[DFT (r2SCAN)] KBa3Ti2Ta2O12 [P-4m2]: calculated energy gap = 0.0 eV
[r²SCAN+rVV10] KBeP [Pnma, orthorhombic]: calculated energy gap = 2.3 eV
[hybrid DFT (HSE06)] TlTbF4 [P3m1, trigonal] (remark: 4f levels left out): calculated energy gap = 5.1 eV
[r²SCANh] KHI2 [P21/m, monoclinic]: calculated energy gap = 4.5 eV
[hybrid DFT (HSE06)] Cs2HgGeSe4 [C2/c, monoclinic]: calculated energy gap = 1.8 eV
[DFT (r2SCAN)] PmCu2BS4 [I-42m, tetragonal] (remark: 4f levels left out): calculated energy gap = 0.4 eV
[r²SCAN+rVV10] InSiS3 [P-31m, trigonal]: calculated energy gap = 1.6 eV
[r²SCAN+rVV10] AcZnIn [P63mc, hexagonal]: calculated energy gap = 0.0 eV
[DD-r²SCANH with spin-orbit coupling] chalcopyrite ZnGeP2 [I-42d, tetragonal]: calculated energy gap = 1.9 eV; vs experiment: band gap 2.2 eV (chalcopyrite, 298 K)
[DFT (r2SCAN)] BaRh3Ge2 [P6/mmm, hexagonal]: calculated energy gap = 0.0 eV
[DFT (r2SCAN)] Ti3B3N [Cmcm, orthorhombic]: calculated energy gap = 0.0 eV
[r²SCAN+D4] AuSe [C2/m, monoclinic] (remark: without spin-orbit coupling): calculated energy gap = 0.1 eV; vs experiment: band gap 0.6 eV (α, bulk)